InAlS3 (indium aluminum sulfide) (Cc) was studied in DFT (r2SCAN), where its average bond length from Al to its 4 closest atoms equals 2.271 Å. Within DFT-PBE, β-AlGaO3 is found to have an average bond length from Al to its 4 closest atoms of 1.905 Å and an average bond length from Ga to its 4 closest atoms of 1.864 Å. Within r2SCAN+D3(BJ), Al8Te3Se3S2 (Pm) is found to have an average bond length from Al to its 4 closest atoms of 2.514 Å. Within DFT-PBE, In2Al3GaN6 (indium aluminum gallium nitride) (Cm) is found to have an average bond length from Al to its 4 closest atoms of 1.925 Å and an average bond length from Ga to its 4 closest atoms of 1.987 Å. GaAl3O6 (Cm) was studied in DFT-PBE, where its average bond length from Al to its 4 closest atoms equals 1.873 Å.